Q: What does hybrid DFT (HSE06) give for HgCs2GeSe4 (C2/c)?
A: The theoretical Eg is 1.80 eV.

Q: What does hybrid DFT (HSE06) give for CrAlP2O2N4 (Pmc2_1)?
A: The theoretical Eg is 3.79 eV.

Task: estimate the DFT (r2SCAN) result for Si8C7 (C222).
Answer: net magnetization 0.00 Bohr magnetons per atom

Q: What does DFT (r2SCAN) give for Co7Ni8Ga (P4/mmm)?
A: The E_form is -0.04 eV atom⁻¹.

Task: estimate the PBEsol, from the optical spectrum result for Be12SiB6 (Cm) (wavelength: 633, thickness: 10).
Answer: free-carrier plasma frequency ωp 4.95 eV

Task: estimate the HSE06 with spin-orbit coupling result for potassium auride (P6_3/mmc).
Answer: HSE06+SOC band gap 0.00 eV, signed inversion gap at the HSE06 level (positive if normal, negative if inverted) -1.99 eV and HSE06 topological band gap 0.00 eV

Q: What does DFT (r2SCAN) give for NiCa2 (Pnma)?
A: The bulk modulus is 25 GPa.

Task: estimate the r2SCAN, from the Fermi surface result for W2Hf2BaK3O12 (P-4m2).
Answer: ⟨ħω_p⟩ 2.67 eV

Q: What does hybrid DFT (HSE06) give for RbTe2O6 (R-3m)?
A: The theoretical minimum direct band gap is 1.72 eV.

Task: estimate the r2SCAN+rVV10 result for a (102) slab of Cd2Se3S (P2_1).
Answer: surface energy σ 0.52 J/m2

Q: What does DFT (r2SCAN) give for the (100) surface of Ge5Te6 (Cc) (remark: may be polar)?
A: The surface energy σ is 0.22 J/m2.

Q: What does DFT (r2SCAN) give for La6YCd (P4mm)?
A: The mean atomic volume is 35.6 Å3/atom.

Task: estimate the r2SCAN+rVV10 result for CsLaS2 (R-3m).
Answer: net magnetization 0.00 Bohr magnetons per atom

Task: estimate the r2SCAN+rVV10 result for Cd4SbPBr2 (Pc).
Answer: net magnetization 0.00 Bohr magnetons per atom

Task: estimate the r2SCAN+U+rVV10 result for NiO2 (C2/m).
Answer: net magnetization 0.00 Bohr magnetons per atom

Q: What does strained cells' stresses (r2SCAN+rVV10) give for Te8S (C2) (temperature: 300, bands: hse06, carriers: holes, doping: 19)?
A: The input longitudinal modulus for the AMSET calculation is 40 GPa.

Task: estimate the r2SCAN+rVV10 result for In2SrP2 (P6_3/mmc).
Answer: crystal density 4.83 g/cm³, formation energy ΔEcp relative to the most competing phases -72 meV/atom and atomization energy per atom 3.65 eV atom⁻¹

Task: estimate the Meep, on r2SCAN result for Al3Fe5 (Im-3m).
Answer: extinction ratio of the wire-grid polariser at a wavelength of 248 nm 23.0 dB and wire-grid polarizer transmittance at 248 nm 44 %

Task: estimate the a fit to the RPA's screening (on r2SCAN's bands) result for orthorhombic ZnGeN2 (Pna21).
Answer: screening parameter μ 1.42 Å⁻¹

Task: estimate the DFT (r2SCAN) result for Si3C4 (Pna2_1).
Answer: crystal density 2.07 g/cm³, formation energy ΔEcp relative to the most competing phases 1112 meV/atom and atomization energy per atom 5.50 eV atom⁻¹

Q: What does DFT (r2SCAN) give for a (12-31) slab of MoV2 (P-3m1)?
A: The E_vac − EF is 4.01 eV.

Q: What does DFT (r2SCAN) give for ZnV2C (P6_3/mmc)?
A: The net magnetization is 0.00 Bohr magnetons per atom.

Task: estimate the HSE06 with spin-orbit coupling result for Ga2ZnSiAs4 (I-4) (donors: 5, acceptors: 5, bias: 0.3).
Answer: theoretical smallest vertical gap relative to the band gap Eg 0.02 eV and DOS effective mass of electrons in the n region 0.35 m0

Task: estimate the Boltzmann equation in the hybrid HSE06 result for NiBeO2 (P3m1) (temperature: 300, grain: 20) (remark: without scattering by spins).
Answer: average lattice thermal conductivity at 300 K from the Boltzmann transport equation (HSE06) 13.02 W/(m K), min. principal κL (300 K, BTE, HSE06) 11.90 W/(m K), highest-to-lowest directional ratio of lattice thermal conductivity κl at 300 K obtained by solving the BTE with HSE06 1.14 and HSE06 mean lattice thermal conductivity κ_lat at 300 K including boundary scattering in 20 nm grains 6.5 W/(m K)